When the reaction MoOCl4* → MoOCl3* + Cl* on Mo(110) precovered with 8.0 Cl per nm² (1.12 nm² cell) is calculated with optB88-vdW//rev-vdW-DF2 (remark: the same calculation in rev-vdW-DF2 missed its lab check on clean surfaces' barriers; the layer rearranges into a higher form than its reference, and a lower one may exist; any barrier to entering the layer is left out; only an estimate, as no saddle converged), the energy of the transition state relative to the gas-phase reactant is -1.16 eV.
We ran rev-vdW-DF2 on the reaction Ru(acac)2(CO)2* → Ru(acac)(CO)2* + acac* on Ru(0001) precovered with 5.7 NH per nm² (1.59 nm² cell, acac: acetylacetonate) (remark: this method missed its lab check on clean surfaces' barriers; any barrier to entering the layer is left out; DFT didn't follow the whole path) and found that its energy of the transition state relative to the gas-phase reactant is -1.42 eV.